DFT results

Compound	Space group	Functional	Remark	Highest zone-center phonon frequency [cm-1]
TaTi3C2V2	Pmm2	PET-OMat-S (machine-learned potential)	without LO-TO splitting	742